Formula & Symmetry & Case & Theory & Result \\
\hline
tetragonal PrAgAl3 & #107 & - & r²SCAN & volumetric mass density 5.32 g/cm^3; energy relative to competing phases -21 meV/atom; DOS at the Fermi level 0.25 per eV per atom \\
hexagonal LiAlO2 & #186 & neutral aluminum vacancy, aluminum chemical potential at its upper limit & r²SCAN & E_form 12.20 eV \\
rhombohedral BaInGeH & #166 & - & r2SCAN+rVV10 & calculated VBM–CBM gap 0.00 eV \\
orthorhombic ZrPt & #51 & (100) surface plane & r2SCAN+rVV10 & γ_surf 2.14 J/m² \\
orthorhombic GaO(OH) & #19 & - & r²SCAN & net magnetic moment μ 0.00 μB/atom \\
triclinic Y3AsO6 & #2 & - & r2SCAN+rVV10 & net magnetic moment μ 0.00 μB/atom \\
SiH[N(CH3)2]3 at a temperature of 180 °C & - & - & PBE-D3 & transition-structure energy on the oxide substrate 0.16 eV; reaction energy on the oxide surface -0.71 eV; log10 hole-coating exposure (Pa·s) 4.93; log₁₀(fraction of the slower surface coated) -5.50 \\
BaFeO4 & I41/amd & - & r2SCAN+U & formation energy from the elements -1.64 eV atom⁻¹ \\